Computed values

According to DFT (PBEsol), 2H-SiC [P6₃mc] (initially wurtzite) has a ΔE relative to P63mc (form 1) of 3.36 meV/atom.
According to optB88-vdW, 4H-ZnS [P63mc] (started as P63mc (form 2)) (remark: doubtful: it includes the strain energy of another functional's geometry) has a ΔE relative to P63mc (form 1) of 2.52 meV/atom.